formula  space group  system  method  remark  result
AgCuC2 (silver copper carbide)  C2/m  -  DFT (LDA)  -  DOS near EF (about ±0.2 eV) 0.344 states/eV per atom; Fermi-surface average of vF 6.312 10⁵ m/s
ZrSe (zirconium selenide)  P4/nmm  -  optB88-vdW  -  DOS near EF (about ±0.2 eV) 0.630 states/eV per atom
intermetallic MgZnIn  P-62m  on the lattice of MgZnAl  WC  -  DOS near EF (about ±0.2 eV) 0.335 states/eV per atom
intermetallic MgTa2Zr  P4mm  on the lattice of MgHf2Zr  r2SCAN-L  -  DOS near EF (about ±0.2 eV) 1.230 states/eV per atom; Fermi-surface average of vF 2.273 10⁵ m/s
intermetallic YCu4Ga  Cmmm  -  DFT (LDA)  -  DOS near EF (about ±0.2 eV) 0.467 states/eV per atom
SrCa3Ge4  Cm  -  DFT-HSE06  -  DOS near EF (about ±0.2 eV) 0.310 states/eV per atom
PtS2Se2Ti  P3m1  -3% uniaxial strain along [1-100], other dimensions held  rVV10  -  DOS near EF (about ±0.2 eV) 0.220 states/eV per atom; E_strain 8.181 meV per atom; σ (uniaxial, tension positive) -4.136 GPa
Ca2Au2PSb  P3m1  -  vdW-DF-cx  -  DOS near EF (about ±0.2 eV) 0.190 states/eV per atom
CuScSn  P63mc  on the lattice of CuTiSn  MS2  -  DOS near EF (about ±0.2 eV) 0.480 states/eV per atom
GaSnSb (gallium tin antimonide)  P-3m1  -  DFT (LDA)  -  DOS near EF (about ±0.2 eV) 0.026 states/eV per atom
intermetallic Au5Pt  P4/mmm  -  DFT-HSE06  -  DOS near EF (about ±0.2 eV) 0.271 states/eV per atom
YAlSi (yttrium aluminum silicide)  P4/nmm  -  DFT-PBEsol  -  DOS near EF (about ±0.2 eV) 0.481 states/eV per atom; directionally averaged bare plasma frequency 3.823 eV; ωp (basal plane) 3.683 eV; Drude plasma frequency for light polarized along c 4.087 eV; direction-averaged resistivity scaling figure of merit (ρ0λ) 16.13 10⁻¹⁶ Ω m²; resistivity–mean free path product in the basal plane 17.24 10⁻¹⁶ Ω m²
intermetallic RuNi  Pmmn  -  DFT-HSE06  -  DOS near EF (about ±0.2 eV) 0.739 states/eV per atom; Fermi-surface average of vF 4.777 10⁵ m/s
intermetallic Zr2TiAu  P4/mmm  +1.6% biaxial strain in the (100) plane, other dimensions held  r2SCAN-L  -  DOS near EF (about ±0.2 eV) 0.948 states/eV per atom; Fermi-surface average of vF 2.355 10⁵ m/s; E_strain 7.198 meV per atom; average in-plane stress (tensile positive) 4.005 GPa
MoAs2 (molybdenum arsenide)  C2/m  +3% uniaxial strain along [001]  MGGAC  -  DOS near EF (about ±0.2 eV) 0.256 states/eV per atom
Ca2AlSi3 (calcium aluminum silicide)  Imm2  -  BEEF-vdW  -  DOS near EF (about ±0.2 eV) 0.313 states/eV per atom
intermetallic WPt  Pmma  on the lattice of VPt  TM  doubtful: the average over energy may be far from the value at the Fermi level itself, and can even change the other way  DOS near EF (about ±0.2 eV) 0.588 states/eV per atom
intermetallic CdNi  R-3m  -  DFT-PBEsol  -  DOS near EF (about ±0.2 eV) 0.869 states/eV per atom; directionally averaged bare plasma frequency 4.559 eV; ωp (basal plane) 4.404 eV; Drude plasma frequency for light polarized along c 4.855 eV; direction-averaged resistivity scaling figure of merit (ρ0λ) 9.068 10⁻¹⁶ Ω m²; resistivity–mean free path product in the basal plane 9.087 10⁻¹⁶ Ω m²
intermetallic Pt4Zn  I4/m  -  MS-PBEl  -  DOS near EF (about ±0.2 eV) 1.060 states/eV per atom
CoPtSi2  Pmn21  -  DFT-PBEsol  -  DOS near EF (about ±0.2 eV) 0.199 states/eV per atom; shear modulus (VRH average) 99.94 GPa; Young's modulus E in the Hill approximation 257.6 GPa; ν (Hill average) 0.289; polycrystalline longitudinal sound velocity 5.868 km s⁻¹; shear sound speed (polycrystalline) 3.197 km s⁻¹
Co2NiMgN (cobalt nickel magnesium nitride)  P4/mmm  -  DFT-r2SCAN  -  DOS near EF (about ±0.2 eV) 0.366 states/eV per atom; spin polarization near EF -70.46 %; largest atomic spin magnetic moment 1.473 Bohr magnetons
ordered BaMg1.5Zn0.5  R-3m  -  DFT (LDA)  -  DOS near EF (about ±0.2 eV) 1.062 states/eV per atom
intermetallic Ti2Rh  I4/mmm  -  DFT-PBEsol  doubtful: the average over energy may be far from the value at the Fermi level itself, and can even change the other way  DOS near EF (about ±0.2 eV) 0.480 states/eV per atom
PtTe2 (platinum telluride)  Pnnm  -  HISS  -  DOS near EF (about ±0.2 eV) 0.552 states/eV per atom